| Formula | Case | Theory | d(Al–Br) for the bond formed by the reaction [angstrom] | MBO(Al–Br) for the bond formed during the reaction |
|---|---|---|---|---|
| reactant-side complex (gas-phase ligand exchange, MoO₂(CH₃)Br + Al(CH₃)₃ → MoO₂(CH₃)₂ + Al(CH₃)₂Br) | S = 0 | ωB97X-D3(BJ) | 4.42 | 0.00 |
| transition state of the gas-phase ligand exchange BBr3 + Al(N(CH3)2)3 → BBr2N(CH3)2 + Al(N(CH3)2)2Br | singlet PES, step 2/2 | ωB97X-D3(BJ) | 2.36 | 0.83 |